First-principles data

According to rVV10, ZnAsS₃ in #12 (+0.5% (001) biaxial strain) (remark: without LO-TO splitting) has a maximum zone-center phonon frequency (no LO-TO splitting) of 380 1/cm.

At the HSE06 level, Pb₃HgSTe₃ in #38 shows a computed lowest direct band-gap energy E_dir of 1.094 eV.

According to LAK, the tantalum vanadium silicide TaVSi in #74 has a formation energy from the elements of -0.49 eV/atom.

At the PET-OMat-S (machine-learned potential) level, intermetallic BaLa₃Pd in #107 shows a minimum optical phonon frequency ω_min at the Γ point (imaginary modes negative) of 25.75 1/cm.

At the MACE-MPA-0 (machine-learned potential) level, VGe2W3 in P4/mmm shows an average volume per atom of 14.7 Å^3/atom.

At the HSE06 level, Rh5Sn3 in Cmmm shows a density of states within about 0.2 eV of the Fermi energy of 0.385 states/eV per atom.

At the r2SCAN level, intermetallic TiMoCu in #129 (+0.75% (100) biaxial strain) shows an average volume per atom of 14.6 Å^3/atom.

At the PBEsol level, NaRb₄NBr₂ in #166 shows a density of states within about 0.2 eV of the Fermi energy of 0.628 states/eV per atom.

At the evGW@r2SCAN level, NaAlSe2 in I-42d shows a computed band gap of 4.86 eV.

According to MACE-MPA-0 (machine-learned potential), ordered Ba₅In₀.₅Ga₀.₅ in #139 has an average volume per atom of 53.9 Å^3/atom.

At the r2SCAN level, ordered Si₀.₅Ge₁.₅C₃ in #8 shows an average volume per atom of 10.6 Å^3/atom.

According to AM05, the calcium magnesium selenide CaMgSe₂ in #160 has a formation energy from the elements of -1.61 eV/atom.